Simulation summary

According to r²SCAN, CoMgSc (Cmcm, orthorhombic) has an optical reflectivity R at 450 nm of 54 %, an optical reflectivity R at 550 nm of 58 %, an optical reflectivity R at 633 nm of 60 % and an optical reflectivity R at 650 nm of 60 %.